First-principles data

With r²SCAN, we obtain for Mn2Ga3 (P4/m, no. 83) ((001)-layered antiferromagnetic order) a D(E) averaged from about 0.4 eV below to about 0.4 eV above EF of 0.351 states/eV per atom, a max. atomic spin moment ms of 3.436 Bohr magnetons and a total energy relative to the ferromagnetically initialized calculation of -80.99 meV per Mn atom.
With BEEF-vdW, we obtain for Hf2TaGe2 (P4/mbm, no. 127) a formation energy of -0.6 eV atom⁻¹.
With r2SCAN+D3(BJ), we obtain for Mo2ReSnS8 (Pmm2, no. 25) (Pmm2-ordered, unlike-pair fraction 0%) a D(E) averaged from about 0.4 eV below to about 0.4 eV above EF of 0.094 states/eV per atom and an energy per atom referenced to the Pmm2-ordered phase with 57% unlike pairs of -80.83 meV/atom.
With r²SCAN, we obtain for silver antimony sulfide (Pnma, no. 62) (+1% isotropic strain within the (010) plane) a direction-averaged hole mass mh (harmonic mean) of 1.769 m_e, a total energy per atom referenced to zero strain of 0.915 meV/atom and an avg. in-plane stress (+ = tension) of 0.666 GPa.
With HSE06, we obtain for SrAgAl3Ga3 (P4mm) (-0.5% biaxial strain in the (100) plane) a total energy per atom referenced to zero strain of 0.360 meV/atom and an avg. in-plane stress (+ = tension) of -0.570 GPa.
Calculations on BaAlBr6 (Fm-3m, no. 225) with PBEsol yield a cell volume per atom of 44 Å³/atom.
Calculations on Sr6CSCl6 (P4/mmm, no. 123) with r²SCAN yield a shear modulus (VRH average) of 22.63 GPa, a Young's modulus (Voigt–Reuss–Hill average) of 56.46 GPa, a C11 of 91.97 GPa, a C12 of 11.60 GPa, a C13 of 12.42 GPa and a C33 of 79.43 GPa.
With SG4, we obtain for Ba2NiZn3Si2 (P3m1, no. 156) a cell volume per atom of 22 Å³/atom.
Calculations on InAsS3Se (P1, no. 1) with PET-OMat-S (machine-learned potential) (remark: without LO-TO splitting) yield an ω_max(Γ) of 383 cm^-1.
Calculations on FeCo3 (P4/mmm) (on the lattice of FeRu3) with HISS yield a calculated band gap of 0.0 eV.
Calculations on YGa (Cmcm) with BEEF-vdW yield a D(E) averaged from about 0.2 eV below to about 0.2 eV above EF of 0.853 states/eV per atom and a mean carrier speed at the Fermi energy of 2.925 10⁵ m/s.
With r²SCAN, we obtain for Ag2HfSe3 (C2/m, no. 12) a me* of 1.88 m_e.
With r²SCAN, we obtain for MoCoPt2 (Pmm2) (spins 90° spiral) a D(E) averaged from about 0.4 eV below to about 0.4 eV above EF of 0.645 states/eV per atom and a max. atomic spin moment ms of 2.171 Bohr magnetons.
Calculations on MnCoPd2Ni2 (P2/m, no. 10) with r²SCAN (remark: without LO-TO splitting) yield an ω_max(Γ) of 275 cm^-1.
With GLLB-SC, we obtain for PbTiAs2O8 (C2/m, no. 12) (+3% isotropic strain within the (010) plane) a calculated smallest direct gap of 4.758 eV.
With LDA, we obtain for carbon dioxide (P42/mnm, no. 136) (initial symmetry P42/mnm) (remark: doubtful: it includes the strain energy of another functional's geometry) a total energy with respect to the Pa-3 structure of 6.39 meV/atom.
Calculations on CaY2ZrO6 (R3, no. 146) (+6.75% shear deformation between [0001] and [11-20]) with HSE06 (remark: doubtful) yield a direction-averaged hole mass mh (harmonic mean) of 2.686 m_e.
Calculations on Mn6GaGe (P4/mmm) with PBEsol yield a cell volume per atom of 12 Å³/atom.
Calculations on La4Ni3PtO10 (P-1, no. 2) (-1% isotropic strain within the (001) plane) with HSE06 yield a max. atomic spin moment ms of 1.718 Bohr magnetons, a total energy per atom referenced to zero strain of 2.100 meV/atom and an avg. in-plane stress (+ = tension) of -2.383 GPa.
With PET-OMat-S (machine-learned potential), we obtain for Pd6In2SnSb (P-6m2, no. 187) (remark: without LO-TO splitting) an ω_max(Γ) of 226 cm^-1.
With HSE06+D3(BJ), we obtain for TiSb4 (Ibam) a calculated band gap of 0.0 eV.
With r²SCAN, we obtain for trirutile MgBi2O6 (ε = +3% along [110], all other strain components zero) an average nearest-neighbor distance of 2.100 Å, a shortest O–neighbor distance in the first coordination shell of 2.076 Å and a distance from O to its farthest first-shell neighbor of 2.164 Å.
Calculations on ordered Ge0.5Si0.5O2 (P-421m, no. 113) (+1.6% isotropic strain within the (100) plane) with PBEsol (remark: without LO-TO splitting) yield an ω_max(Γ) of 854 cm^-1.
Calculations on V5WFe4 (P4/mmm, no. 123) with PBEsol yield a calculated density of 9.133 g/cm³, an average nearest-neighbor distance of 2.491 Å, a lattice parameter a of 2.914 Å and a mean bond length between the W site and its 8 nearest neighbours of 2.580 Å.